formula  space group  method  remark  SF, summed over both spins [Å⁻²]  ⟨vF⟩ [×10⁵ m/s]  N(EF) [states/(eV atom)]
WPt₂  #71  RPBE  not checked against measurements  33.5  6.13  0.611